Relaxed structures from a DFT study of these cases:
- a 2-atom Zn cluster on hydroxylated monoclinic HfO2(-111), with 2.3 terminal OH and 2.3 bridging OH per nm²
- a single Zn adatom on hydroxylated monoclinic HfO2(-111), with 2.3 terminal OH and 2.3 bridging OH per nm²
- a 3-atom Zn cluster on hydroxylated monoclinic HfO2(-111), with 2.3 terminal OH and 2.3 bridging OH per nm²
- a 4-atom Zn cluster on hydroxylated monoclinic HfO2(-111), with 2.3 terminal OH and 2.3 bridging OH per nm²
- a 5-atom Zn cluster on hydroxylated monoclinic HfO2(-111), with 2.3 terminal OH and 2.3 bridging OH per nm²
- a 6-atom Zn cluster on hydroxylated monoclinic HfO2(-111), with 2.3 terminal OH and 2.3 bridging OH per nm²

They can include metastable forms and reference structures, such as a clean host or a free molecule. Learned potentials proposed many of the starting structures, and made any amorphous part.

A slab (H12Hf36O78Zn5), relaxed in r2SCAN+rVV10 with the first 45 atoms held:
131
Lattice="11.8704 0 0 -4.9449 11.0328 0 0 0 29.8" pbc="T T F"
H 5.752 0.768 2.002
H 0.146 4.445 2.002
H 6.412 8.123 2.002
O 6.536 0.736 2.554
O 0.931 4.414 2.554
O 7.197 8.091 2.554
H 7.313 2.318 2.788
H 1.708 5.995 2.788
H -3.897 9.673 2.788
O 7.826 3.063 3.194
O 2.221 6.74 3.194
O -3.384 10.418 3.194
O 10.59 0.437 3.717
O 4.985 4.115 3.717
O -0.62 7.792 3.717
O 4.18 0.523 3.891
O -1.425 4.201 3.891
O 4.84 7.878 3.891
O 1.743 1.993 4.308
Hf 9.5 2.306 4.263
O 8.008 5.67 4.308
Hf 3.895 5.984 4.263
O 2.403 9.348 4.308
Hf -1.71 9.662 4.263
Hf 6.26 0.164 4.484
O 8.253 0.694 4.527
Hf 3.756 2.563 4.467
Hf 0.655 3.842 4.484
O 2.648 4.372 4.527
Hf -1.849 6.241 4.467
Hf 6.92 7.519 4.484
O -2.957 8.05 4.527
Hf 4.416 9.918 4.467
Hf 0.508 0.409 4.787
Hf 6.773 4.087 4.787
Hf 1.168 7.764 4.787
O 5.818 2.115 5.187
O 0.212 5.793 5.187
O 6.478 9.47 5.187
O -0.556 2.245 5.378
O 5.71 5.923 5.378
O 0.105 9.6 5.378
O 8.502 3.201 5.728
O 2.897 6.879 5.728
O -2.708 10.556 5.728
O 3.697 2.768 6.431
O -1.904 6.443 6.432
O 4.359 10.123 6.437
O 6.617 0.144 6.793
O 1.007 3.825 6.783
O 7.272 7.507 6.796
O 0.205 0.295 6.94
O 6.47 3.979 6.943
O 0.867 7.657 6.939
Hf 5.495 1.979 7.296
Hf -0.11 5.654 7.294
Hf 6.143 9.334 7.301
Hf -0.268 2.275 7.545
Hf 0.391 9.633 7.541
O 4.223 0.413 7.604
O -1.378 4.091 7.622
Hf 5.995 5.957 7.578
O 4.883 7.765 7.617
O 9.631 1.675 7.677
Hf 8.511 3.489 7.748
O 4.021 5.361 7.682
O -1.593 9.037 7.669
Hf -2.696 10.854 7.742
Hf 2.911 7.172 7.758
Hf 8.369 0.117 8.001
Hf 2.756 3.8 7.979
Hf -2.849 7.468 7.976
O 1.767 1.794 8.346
O 8.05 5.468 8.345
O 2.427 9.152 8.364
O 7.239 1.954 8.497
O 1.633 5.63 8.499
O -3.978 9.308 8.523
O 4.538 3.005 8.835
O -1.053 6.688 8.841
O 5.212 10.333 8.865
O -0.285 2.535 9.577
O 5.999 6.213 9.607
O 0.361 9.879 9.572
O 8.811 3.503 9.928
O 3.198 7.194 9.943
O -2.396 10.881 9.905
O 8.051 0.013 10.1
O 2.407 3.648 10.075
O -3.178 7.343 10.079
Hf 1.474 1.688 10.492
Hf 7.729 5.348 10.489
Hf 2.106 9.03 10.497
O 5.587 1.377 10.687
O 0 5.075 10.718
Hf -3.607 9.291 10.745
Hf 7.566 1.93 10.828
Hf 4.484 3.207 10.798
Hf 2.001 5.599 10.812
Hf -1.107 6.898 10.801
O 0.256 0.099 10.941
O 6.27 8.747 10.863
Hf 5.152 10.553 10.854
Hf -1.252 3.519 11.016
O 6.499 3.758 10.97
O 0.897 7.449 11.007
Hf -0.599 10.834 11.035
Hf 4.974 7.14 11.142
O 4.062 5.199 11.351
O -1.575 8.924 11.407
O 9.68 1.604 11.49
O 3.887 9.041 11.515
O 3.26 1.654 11.569
O -2.329 5.355 11.553
O 0.394 2.697 12.108
O 6.752 6.314 12.084
O 1.063 10.067 12.094
H 0.914 3.428 12.54
H 1.567 10.82 12.505
H 7.234 6.952 12.632
O 7.2 1.374 12.73
O 1.696 4.997 12.723
O -3.826 8.906 12.825
H 2.449 5.046 13.32
H -2.982 8.881 13.291
H 7.85 1.329 13.445
Zn 10.347 1.125 13.486
Zn 4.441 8.044 13.848
Zn 6.517 9.809 13.792
Zn 4.266 10.411 14.921
Zn 11.317 0.372 15.731

A slab (H12Hf36O78Zn5), relaxed in PBEsol with the first 45 atoms held:
131
Lattice="11.8704 0 0 -4.9449 11.0328 0 0 0 29.8" pbc="T T F"
H 5.752 0.768 2.002
H 0.146 4.445 2.002
H 6.412 8.123 2.002
O 6.536 0.736 2.554
O 0.931 4.414 2.554
O 7.197 8.091 2.554
H 7.313 2.318 2.788
H 1.708 5.995 2.788
H -3.897 9.673 2.788
O 7.826 3.063 3.194
O 2.221 6.74 3.194
O -3.384 10.418 3.194
O 10.59 0.437 3.717
O 4.985 4.115 3.717
O -0.62 7.792 3.717
O 4.18 0.523 3.891
O -1.425 4.201 3.891
O 4.84 7.878 3.891
O 1.743 1.993 4.308
Hf 9.5 2.306 4.263
O 8.008 5.67 4.308
Hf 3.895 5.984 4.263
O 2.403 9.348 4.308
Hf -1.71 9.662 4.263
Hf 6.26 0.164 4.484
O 8.253 0.694 4.527
Hf 3.756 2.563 4.467
Hf 0.655 3.842 4.484
O 2.648 4.372 4.527
Hf -1.849 6.241 4.467
Hf 6.92 7.519 4.484
O -2.957 8.05 4.527
Hf 4.416 9.918 4.467
Hf 0.508 0.409 4.787
Hf 6.773 4.087 4.787
Hf 1.168 7.764 4.787
O 5.818 2.115 5.187
O 0.212 5.793 5.187
O 6.478 9.47 5.187
O -0.556 2.245 5.378
O 5.71 5.923 5.378
O 0.105 9.6 5.378
O 8.502 3.201 5.728
O 2.897 6.879 5.728
O -2.708 10.556 5.728
O 3.706 2.796 6.437
O -1.887 6.47 6.427
O 4.366 10.15 6.436
O 6.622 0.165 6.797
O 1.025 3.826 6.793
O 7.275 7.523 6.789
O 0.209 0.303 6.938
O 6.47 3.979 6.947
O 0.869 7.656 6.943
Hf 5.484 1.985 7.297
Hf -0.1 5.646 7.283
Hf 6.139 9.338 7.297
Hf -0.262 2.29 7.54
Hf 0.4 9.65 7.539
O 4.214 0.408 7.554
O -1.385 4.091 7.554
Hf 6 5.973 7.568
O 4.868 7.771 7.572
O 9.634 1.689 7.709
Hf 8.509 3.504 7.737
O 4.03 5.354 7.722
O -1.571 9.037 7.714
Hf -2.698 10.852 7.743
Hf 2.905 7.167 7.756
Hf 8.371 0.129 8.008
Hf 2.77 3.79 8.023
Hf -2.846 7.475 7.972
O 8.058 5.486 8.315
O 2.418 9.162 8.342
O 1.763 1.791 8.353
O 7.232 1.965 8.523
O 1.632 5.619 8.515
O -3.978 9.316 8.517
O -1.068 6.616 8.846
O 4.507 2.902 8.883
O 5.194 10.324 8.872
O -0.239 2.653 9.561
O 6.044 6.315 9.564
O 0.405 10.014 9.576
O 8.847 3.548 9.894
O 3.211 7.242 9.921
O -2.38 10.884 9.9
O 8.02 0.025 10.11
O 2.403 3.65 10.139
O -3.151 7.374 10.068
Hf 1.495 1.694 10.481
Hf 7.739 5.39 10.456
Hf 2.135 9.05 10.466
Hf -3.59 9.313 10.749
Hf 7.62 2.008 10.762
O 6.497 3.809 10.811
Hf 2.031 5.645 10.806
Hf -1.103 6.899 10.793
Hf 4.493 3.205 10.883
O 0.041 5.084 10.918
O 0.882 7.476 10.867
O 6.289 8.791 10.857
Hf 5.147 10.595 10.865
O 0.265 0.118 10.964
O 5.665 1.413 10.999
Hf -1.254 3.512 11.03
Hf 5.006 7.217 11.102
Hf -0.587 10.841 11.073
O 4.122 5.243 11.189
O 9.661 1.582 11.374
O -1.562 8.944 11.424
O -2.332 5.366 11.534
O 3.885 9.059 11.526
O 3.247 1.601 11.56
O 6.785 6.363 12.046
O 0.317 2.59 12.14
O 1.039 9.941 12.116
H 7.289 7.062 12.529
H 0.01 1.821 12.662
O 2.061 5.458 12.799
O -3.853 8.824 12.799
O 7.664 2.226 12.852
H 1.565 10.277 12.872
H 6.852 2.577 13.277
H 1.291 5.223 13.336
H -3.015 8.817 13.296
Zn 4.301 4.805 13.487
Zn 8.616 0.657 13.68
Zn 6.236 9.559 13.675
Zn 4.415 7.348 13.958
Zn 4.057 9.592 14.869

A slab (H12Hf36O78Zn5), relaxed in rev-vdW-DF2 with the first 45 atoms held:
131
Lattice="11.8704 0 0 -4.9449 11.0328 0 0 0 29.8" pbc="T T F"
H 5.752 0.768 2.002
H 0.146 4.445 2.002
H 6.412 8.123 2.002
O 6.536 0.736 2.554
O 0.931 4.414 2.554
O 7.197 8.091 2.554
H 7.313 2.318 2.788
H 1.708 5.995 2.788
H -3.897 9.673 2.788
O 7.826 3.063 3.194
O 2.221 6.74 3.194
O -3.384 10.418 3.194
O 10.59 0.437 3.717
O 4.985 4.115 3.717
O -0.62 7.792 3.717
O 4.18 0.523 3.891
O -1.425 4.201 3.891
O 4.84 7.878 3.891
O 1.743 1.993 4.308
Hf 9.5 2.306 4.263
O 8.008 5.67 4.308
Hf 3.895 5.984 4.263
O 2.403 9.348 4.308
Hf -1.71 9.662 4.263
Hf 6.26 0.164 4.484
O 8.253 0.694 4.527
Hf 3.756 2.563 4.467
Hf 0.655 3.842 4.484
O 2.648 4.372 4.527
Hf -1.849 6.241 4.467
Hf 6.92 7.519 4.484
O -2.957 8.05 4.527
Hf 4.416 9.918 4.467
Hf 0.508 0.409 4.787
Hf 6.773 4.087 4.787
Hf 1.168 7.764 4.787
O 5.818 2.115 5.187
O 0.212 5.793 5.187
O 6.478 9.47 5.187
O -0.556 2.245 5.378
O 5.71 5.923 5.378
O 0.105 9.6 5.378
O 8.502 3.201 5.728
O 2.897 6.879 5.728
O -2.708 10.556 5.728
O -1.895 6.465 6.442
O 3.701 2.792 6.452
O 4.361 10.146 6.451
O 6.626 0.161 6.811
O 1.028 3.822 6.807
O 7.278 7.518 6.804
O 0.205 0.298 6.958
O 6.466 3.974 6.966
O 0.866 7.652 6.962
Hf 5.487 1.984 7.314
Hf -0.101 5.649 7.305
Hf 6.142 9.338 7.317
O 4.213 0.406 7.58
Hf -0.265 2.285 7.569
O -1.387 4.088 7.582
Hf 5.999 5.968 7.595
O 4.868 7.768 7.6
Hf 0.399 9.644 7.567
O 9.631 1.679 7.722
O 4.029 5.344 7.736
O -1.573 9.028 7.727
Hf 8.507 3.496 7.758
Hf 2.903 7.159 7.776
Hf -2.701 10.844 7.764
Hf 8.366 0.117 8.038
Hf 2.76 3.783 8.049
Hf -2.85 7.466 8.004
O 8.054 5.48 8.35
O 1.765 1.786 8.386
O 2.424 9.153 8.376
O 7.228 1.956 8.559
O 1.627 5.616 8.55
O -3.984 9.307 8.553
O 4.507 2.892 8.92
O -1.068 6.609 8.886
O 5.199 10.318 8.912
O -0.249 2.631 9.609
O 6.034 6.307 9.611
O 0.402 10 9.614
O 8.855 3.542 9.933
O -2.376 10.874 9.939
O 3.225 7.228 9.966
O -3.159 7.359 10.118
O 8.017 0.009 10.158
O 2.404 3.644 10.186
Hf 1.493 1.681 10.531
Hf 7.744 5.379 10.507
Hf 2.141 9.041 10.519
Hf 7.627 1.996 10.831
Hf -1.103 6.885 10.847
Hf -3.595 9.296 10.827
Hf 4.491 3.195 10.915
O 6.493 3.802 10.85
Hf 2.03 5.635 10.888
O 0.88 7.471 10.907
O 6.284 8.764 10.91
Hf 5.147 10.578 10.909
O 0.264 0.103 11.018
O 5.665 1.397 11.048
O 0.041 5.067 10.964
Hf -1.26 3.488 11.103
Hf -0.59 10.826 11.129
Hf 5.001 7.187 11.169
O 4.117 5.218 11.307
O 9.67 1.559 11.421
O -1.551 8.926 11.479
O 3.241 1.593 11.636
O -2.338 5.351 11.616
O 3.883 9.046 11.616
O 6.773 6.325 12.131
O 0.343 2.591 12.213
O 1.042 9.926 12.193
H 7.279 7.006 12.632
H 0.086 1.859 12.805
O 7.661 2.266 12.914
O 2.04 5.594 12.893
O -3.84 8.837 12.879
H 1.57 10.335 12.908
H 6.866 2.675 13.317
H 1.236 5.526 13.429
H -2.998 8.817 13.368
Zn 4.566 4.576 13.746
Zn 6.25 9.754 13.893
Zn 8.483 0.661 14.02
Zn 4.346 7.277 14.061
Zn 4.047 9.499 15.263

A slab (H12Hf36O78Zn5), relaxed in PBEsol with the first 45 atoms held:
131
Lattice="11.8704 0 0 -4.9449 11.0328 0 0 0 29.8" pbc="T T F"
H 5.752 0.768 2.002
H 0.146 4.445 2.002
H 6.412 8.123 2.002
O 6.536 0.736 2.554
O 0.931 4.414 2.554
O 7.197 8.091 2.554
H 7.313 2.318 2.788
H 1.708 5.995 2.788
H -3.897 9.673 2.788
O 7.826 3.063 3.194
O 2.221 6.74 3.194
O -3.384 10.418 3.194
O 10.59 0.437 3.717
O 4.985 4.115 3.717
O -0.62 7.792 3.717
O 4.18 0.523 3.891
O -1.425 4.201 3.891
O 4.84 7.878 3.891
O 1.743 1.993 4.308
Hf 9.5 2.306 4.263
O 8.008 5.67 4.308
Hf 3.895 5.984 4.263
O 2.403 9.348 4.308
Hf -1.71 9.662 4.263
Hf 6.26 0.164 4.484
O 8.253 0.694 4.527
Hf 3.756 2.563 4.467
Hf 0.655 3.842 4.484
O 2.648 4.372 4.527
Hf -1.849 6.241 4.467
Hf 6.92 7.519 4.484
O -2.957 8.05 4.527
Hf 4.416 9.918 4.467
Hf 0.508 0.409 4.787
Hf 6.773 4.087 4.787
Hf 1.168 7.764 4.787
O 5.818 2.115 5.187
O 0.212 5.793 5.187
O 6.478 9.47 5.187
O -0.556 2.245 5.378
O 5.71 5.923 5.378
O 0.105 9.6 5.378
O 8.502 3.201 5.728
O 2.897 6.879 5.728
O -2.708 10.556 5.728
O 3.707 2.786 6.43
O -1.906 6.46 6.439
O 4.367 10.134 6.431
O 6.616 0.148 6.785
O 1.005 3.84 6.796
O 7.284 7.51 6.794
O 0.21 0.3 6.947
O 6.475 3.982 6.935
O 0.866 7.655 6.937
Hf 5.493 1.974 7.285
Hf -0.13 5.66 7.303
Hf 6.159 9.328 7.283
Hf 6.001 5.968 7.532
Hf 0.393 9.638 7.544
O 4.219 0.416 7.587
Hf -0.263 2.29 7.577
O -1.39 4.088 7.602
O 4.877 7.77 7.571
O 9.634 1.674 7.703
O 4.025 5.369 7.695
Hf 2.902 7.179 7.744
O -1.584 9.042 7.696
Hf -2.703 10.855 7.749
Hf 8.513 3.485 7.753
Hf 8.361 0.117 7.984
Hf 2.756 3.805 7.98
Hf -2.834 7.477 8.018
O 1.786 1.809 8.335
O 8.025 5.472 8.354
O 2.421 9.149 8.35
O 7.236 1.949 8.495
O 1.627 5.637 8.518
O -3.979 9.308 8.523
O 4.554 3.005 8.835
O 5.195 10.297 8.85
O -1.07 6.653 8.871
O -0.259 2.566 9.595
O 6.005 6.309 9.562
O 0.386 9.939 9.566
O 8.791 3.518 9.929
O 3.216 7.204 9.912
O -2.391 10.896 9.913
O 2.446 3.684 10.08
O -3.192 7.362 10.124
O 3.078 11.016 10.068
Hf 1.467 1.696 10.483
Hf 7.734 5.357 10.467
Hf 2.124 9.06 10.502
O 5.609 1.417 10.732
Hf 7.61 1.93 10.798
Hf 4.496 3.211 10.792
O 0.012 5.079 10.847
Hf 1.996 5.628 10.764
Hf -3.594 9.331 10.79
Hf 5.149 10.573 10.798
O 0.229 0.112 10.908
Hf -1.111 6.891 10.883
O 6.303 8.753 10.94
O 6.504 3.784 11.027
Hf 4.996 7.165 11.033
O 0.919 7.464 10.959
Hf -0.578 10.863 11.042
Hf -1.284 3.483 11.138
O 9.67 1.528 11.347
O 4.042 5.266 11.441
O -1.528 8.947 11.375
O 3.284 1.682 11.549
O -2.379 5.342 11.483
O 3.915 9.023 11.552
O 0.502 2.676 12.076
O 6.606 6.291 12.129
O 1.095 10.102 12.083
H 1.63 10.875 12.486
H 0.985 3.389 12.56
O 7.312 1.297 12.711
H 6.367 5.546 12.709
O 1.737 5.185 12.81
O -3.572 9.227 12.855
H 8.099 1.322 13.281
H 2.58 5.168 13.299
H 7.472 9.174 13.362
Zn -2.008 8.128 13.617
Zn 0.136 6.162 13.802
Zn -1.767 4.231 13.878
Zn -1.871 6.301 15.34
Zn -0.169 8.089 15.417

A slab (H12Hf36O78Zn5), relaxed in rev-vdW-DF2 with the first 45 atoms held:
131
Lattice="11.8704 0 0 -4.9449 11.0328 0 0 0 29.8" pbc="T T F"
H 5.752 0.768 2.002
H 0.146 4.445 2.002
H 6.412 8.123 2.002
O 6.536 0.736 2.554
O 0.931 4.414 2.554
O 7.197 8.091 2.554
H 7.313 2.318 2.788
H 1.708 5.995 2.788
H -3.897 9.673 2.788
O 7.826 3.063 3.194
O 2.221 6.74 3.194
O -3.384 10.418 3.194
O 10.59 0.437 3.717
O 4.985 4.115 3.717
O -0.62 7.792 3.717
O 4.18 0.523 3.891
O -1.425 4.201 3.891
O 4.84 7.878 3.891
O 1.743 1.993 4.308
Hf 9.5 2.306 4.263
O 8.008 5.67 4.308
Hf 3.895 5.984 4.263
O 2.403 9.348 4.308
Hf -1.71 9.662 4.263
Hf 6.26 0.164 4.484
O 8.253 0.694 4.527
Hf 3.756 2.563 4.467
Hf 0.655 3.842 4.484
O 2.648 4.372 4.527
Hf -1.849 6.241 4.467
Hf 6.92 7.519 4.484
O -2.957 8.05 4.527
Hf 4.416 9.918 4.467
Hf 0.508 0.409 4.787
Hf 6.773 4.087 4.787
Hf 1.168 7.764 4.787
O 5.818 2.115 5.187
O 0.212 5.793 5.187
O 6.478 9.47 5.187
O -0.556 2.245 5.378
O 5.71 5.923 5.378
O 0.105 9.6 5.378
O 8.502 3.201 5.728
O 2.897 6.879 5.728
O -2.708 10.556 5.728
O 3.701 2.781 6.445
O 4.362 10.131 6.446
O -1.91 6.457 6.454
O 6.62 0.144 6.801
O 1.01 3.837 6.81
O 7.29 7.508 6.81
O 0.207 0.297 6.966
O 6.473 3.978 6.954
O 0.864 7.651 6.957
Hf 5.494 1.977 7.307
Hf -0.125 5.662 7.325
Hf 6.159 9.331 7.306
O 4.22 0.414 7.618
Hf -0.264 2.287 7.603
O -1.389 4.086 7.627
Hf 6.002 5.963 7.561
O 4.878 7.767 7.6
Hf 0.394 9.633 7.573
O 9.634 1.665 7.718
O 4.025 5.36 7.704
O -1.585 9.033 7.709
Hf 8.512 3.478 7.773
Hf 2.902 7.17 7.764
Hf -2.704 10.849 7.768
Hf 8.358 0.106 8.018
Hf 2.756 3.796 8.012
Hf -2.837 7.467 8.049
O 1.785 1.804 8.37
O 8.031 5.464 8.387
O 2.427 9.142 8.383
O 7.233 1.943 8.53
O 1.625 5.63 8.556
O -3.982 9.304 8.561
O 4.559 3.001 8.877
O -1.064 6.646 8.916
O 5.197 10.29 8.893
O -0.266 2.565 9.639
O 6.001 6.287 9.606
O 0.386 9.92 9.61
O -2.383 10.893 9.948
O 8.805 3.506 9.97
O 3.226 7.194 9.952
O 2.445 3.672 10.131
O 3.076 11.005 10.123
O -3.197 7.348 10.17
Hf 1.474 1.689 10.533
Hf 7.742 5.347 10.519
Hf 2.13 9.042 10.55
O 5.611 1.394 10.775
Hf 1.998 5.614 10.839
Hf 7.61 1.918 10.87
Hf 4.502 3.2 10.85
O 0.014 5.062 10.905
Hf -1.112 6.883 10.936
Hf -3.59 9.322 10.852
Hf 5.15 10.56 10.857
O 0.228 0.109 10.95
O 0.92 7.453 11.02
O 6.305 8.739 10.98
O 6.509 3.774 11.079
Hf 5 7.147 11.099
Hf -0.585 10.843 11.102
Hf -1.28 3.467 11.197
O 9.675 1.516 11.423
O -1.529 8.927 11.422
O 4.055 5.248 11.502
O 3.282 1.668 11.628
O -2.38 5.329 11.57
O 3.911 9.006 11.633
O 0.497 2.651 12.155
O 6.633 6.294 12.198
O 1.088 10.067 12.162
H 1.61 10.807 12.597
H 0.991 3.34 12.658
O 7.306 1.356 12.807
H 6.435 5.588 12.838
O 1.756 5.189 12.89
O -3.566 9.301 12.929
H 8.072 1.408 13.403
H 2.593 5.173 13.389
H 7.483 9.362 13.446
Zn -2.049 8.132 13.832
Zn 0.126 6.203 13.973
Zn -1.804 4.119 14.055
Zn -1.875 6.266 15.615
Zn -0.127 8.175 15.666

A slab (H12Hf36O78Zn6), relaxed in r2SCAN+rVV10 with the first 45 atoms held:
132
Lattice="11.8704 0 0 -4.9449 11.0328 0 0 0 29.8" pbc="T T F"
H 5.752 0.768 2.002
H 0.146 4.445 2.002
H 6.412 8.123 2.002
O 6.536 0.736 2.554
O 0.931 4.414 2.554
O 7.197 8.091 2.554
H 7.313 2.318 2.788
H 1.708 5.995 2.788
H -3.897 9.673 2.788
O 7.826 3.063 3.194
O 2.221 6.74 3.194
O -3.384 10.418 3.194
O 10.59 0.437 3.717
O 4.985 4.115 3.717
O -0.62 7.792 3.717
O 4.18 0.523 3.891
O -1.425 4.201 3.891
O 4.84 7.878 3.891
O 1.743 1.993 4.308
Hf 9.5 2.306 4.263
O 8.008 5.67 4.308
Hf 3.895 5.984 4.263
O 2.403 9.348 4.308
Hf -1.71 9.662 4.263
Hf 6.26 0.164 4.484
O 8.253 0.694 4.527
Hf 3.756 2.563 4.467
Hf 0.655 3.842 4.484
O 2.648 4.372 4.527
Hf -1.849 6.241 4.467
Hf 6.92 7.519 4.484
O -2.957 8.05 4.527
Hf 4.416 9.918 4.467
Hf 0.508 0.409 4.787
Hf 6.773 4.087 4.787
Hf 1.168 7.764 4.787
O 5.818 2.115 5.187
O 0.212 5.793 5.187
O 6.478 9.47 5.187
O -0.556 2.245 5.378
O 5.71 5.923 5.378
O 0.105 9.6 5.378
O 8.502 3.201 5.728
O 2.897 6.879 5.728
O -2.708 10.556 5.728
O 3.699 2.766 6.437
O -1.902 6.455 6.439
O 4.362 10.128 6.429
O 6.609 0.161 6.793
O 1.014 3.832 6.801
O 7.283 7.499 6.792
O 0.203 0.299 6.939
O 6.472 3.975 6.945
O 0.866 7.654 6.947
Hf 5.481 1.982 7.312
Hf -0.122 5.664 7.308
Hf 6.159 9.331 7.292
Hf -0.269 2.284 7.538
Hf 6.003 5.957 7.546
O 4.217 0.41 7.619
O -1.388 4.093 7.597
O 4.887 7.77 7.599
Hf 0.389 9.64 7.568
O 9.62 1.688 7.669
O 4.021 5.357 7.678
Hf 2.914 7.18 7.732
O -1.579 9.029 7.683
Hf 8.51 3.498 7.75
Hf -2.698 10.838 7.755
Hf 8.36 0.125 7.974
Hf 2.777 3.782 7.997
Hf -2.835 7.465 8.011
O 2.443 9.164 8.322
O 1.763 1.787 8.351
O 8.039 5.473 8.358
O 7.226 1.952 8.536
O 1.636 5.635 8.52
O -3.971 9.299 8.501
O 5.205 10.369 8.833
O 4.545 2.973 8.878
O -1.056 6.651 8.886
O -0.292 2.569 9.569
O 5.987 6.226 9.569
O 0.395 9.907 9.596
O 8.807 3.515 9.908
O 3.21 7.23 9.882
O -2.417 10.858 9.933
O 2.405 3.67 10.093
O -3.184 7.332 10.117
O 3.087 11.026 10.084
Hf 1.448 1.675 10.476
Hf 7.728 5.363 10.504
Hf 2.14 9.038 10.454
Hf 2.009 5.625 10.711
O 6.253 8.756 10.679
Hf 7.585 1.943 10.786
O 0.015 5.073 10.827
Hf -3.624 9.285 10.816
Hf 5.155 10.568 10.793
O 5.614 1.404 10.883
Hf 4.484 3.259 10.898
Hf -1.132 6.87 10.899
O 0.222 0.104 10.973
Hf -1.268 3.478 11.046
O 6.521 3.78 10.996
Hf 5.013 7.178 11.028
O 0.931 7.448 10.992
Hf -0.638 10.864 11.103
O 4.033 5.294 11.339
O 9.647 1.582 11.421
O -1.531 8.903 11.382
O 3.221 1.67 11.476
O -2.37 5.294 11.566
O 3.933 9.027 11.556
O 0.408 2.683 12.11
O 6.672 6.408 12.091
O 1.173 10.019 12.081
H 1.736 10.775 12.362
H 0.925 3.384 12.547
H 7.177 7.142 12.522
O 7.869 8.789 12.731
O 7.429 1.29 12.817
O 1.792 5.223 12.805
H 8.332 1.235 13.154
H 2.651 5.033 13.214
H -3.333 8.889 13.428
Zn 0.872 6.844 13.521
Zn 4.405 2.44 13.71
Zn -1.156 8.145 13.835
Zn -1.009 10.62 14.024
Zn 6.13 0.637 14.476
Zn 1.382 9.066 14.482

A slab (H12Hf36O78Zn6), relaxed in r2SCAN+rVV10 with the first 45 atoms held:
132
Lattice="11.8704 0 0 -4.9449 11.0328 0 0 0 29.8" pbc="T T F"
H 5.752 0.768 2.002
H 0.146 4.445 2.002
H 6.412 8.123 2.002
O 6.536 0.736 2.554
O 0.931 4.414 2.554
O 7.197 8.091 2.554
H 7.313 2.318 2.788
H 1.708 5.995 2.788
H -3.897 9.673 2.788
O 7.826 3.063 3.194
O 2.221 6.74 3.194
O -3.384 10.418 3.194
O 10.59 0.437 3.717
O 4.985 4.115 3.717
O -0.62 7.792 3.717
O 4.18 0.523 3.891
O -1.425 4.201 3.891
O 4.84 7.878 3.891
O 1.743 1.993 4.308
Hf 9.5 2.306 4.263
O 8.008 5.67 4.308
Hf 3.895 5.984 4.263
O 2.403 9.348 4.308
Hf -1.71 9.662 4.263
Hf 6.26 0.164 4.484
O 8.253 0.694 4.527
Hf 3.756 2.563 4.467
Hf 0.655 3.842 4.484
O 2.648 4.372 4.527
Hf -1.849 6.241 4.467
Hf 6.92 7.519 4.484
O -2.957 8.05 4.527
Hf 4.416 9.918 4.467
Hf 0.508 0.409 4.787
Hf 6.773 4.087 4.787
Hf 1.168 7.764 4.787
O 5.818 2.115 5.187
O 0.212 5.793 5.187
O 6.478 9.47 5.187
O -0.556 2.245 5.378
O 5.71 5.923 5.378
O 0.105 9.6 5.378
O 8.502 3.201 5.728
O 2.897 6.879 5.728
O -2.708 10.556 5.728
O 3.705 2.771 6.433
O -1.908 6.439 6.433
O 4.358 10.129 6.437
O 6.621 0.147 6.798
O 1.005 3.828 6.786
O 7.273 7.506 6.789
O 0.204 0.301 6.947
O 6.472 3.975 6.94
O 0.863 7.653 6.938
Hf 5.497 1.978 7.298
Hf -0.112 5.651 7.293
Hf 6.142 9.338 7.298
Hf 5.995 5.956 7.544
Hf 0.394 9.633 7.545
O 4.228 0.414 7.607
Hf -0.271 2.285 7.581
O -1.387 4.093 7.618
O 4.88 7.764 7.603
O 9.63 1.676 7.7
O 4.022 5.359 7.673
O -1.589 9.037 7.666
Hf -2.696 10.858 7.738
Hf 8.516 3.488 7.754
Hf 2.902 7.169 7.754
Hf 8.369 0.109 8.008
Hf 2.755 3.802 7.98
Hf -2.848 7.474 7.971
O 1.785 1.803 8.333
O 8.034 5.467 8.355
O 2.425 9.144 8.359
O 7.245 1.953 8.515
O 1.622 5.625 8.506
O -3.977 9.316 8.51
O 4.551 3.01 8.844
O -1.05 6.692 8.84
O 5.198 10.316 8.863
O -0.258 2.572 9.601
O 5.987 6.235 9.579
O 0.363 9.873 9.578
O 3.193 7.178 9.915
O -2.381 10.883 9.893
O 8.813 3.537 9.962
O 2.434 3.668 10.082
O -3.191 7.364 10.062
O 3.074 10.998 10.107
Hf 1.474 1.688 10.466
Hf 7.726 5.364 10.493
Hf 2.121 9.026 10.507
O 5.604 1.393 10.723
Hf -3.602 9.305 10.737
Hf 7.598 1.925 10.821
Hf 4.496 3.211 10.807
O -0.012 5.09 10.796
Hf 1.986 5.594 10.828
Hf -1.106 6.928 10.796
O 6.285 8.733 10.831
O 0.26 0.09 10.915
Hf 5.143 10.523 10.855
O 6.504 3.774 10.988
O 0.906 7.45 11.024
Hf -0.591 10.842 11.036
Hf -1.294 3.557 11.111
Hf 4.989 7.133 11.05
O 9.717 1.517 11.316
O 4.067 5.247 11.416
O -1.58 8.938 11.416
O -2.362 5.442 11.528
O 3.271 1.659 11.557
O 3.899 8.961 11.558
O 0.45 2.63 12.097
O 6.676 6.354 12.116
O 1.069 10.067 12.096
H 1.584 10.809 12.506
H 0.936 3.354 12.571
H 7.192 7.044 12.569
O 7.303 1.346 12.726
O 1.717 4.953 12.739
O -3.872 8.909 12.817
Zn 10.71 1.385 13.3
H 2.494 4.941 13.305
H -3.041 8.855 13.303
H 8.023 1.233 13.365
Zn 6.535 9.948 13.775
Zn 9.59 3.63 13.993
Zn 4.41 10.611 14.93
Zn 11.455 0.523 15.682
Zn 9.326 2.152 15.865
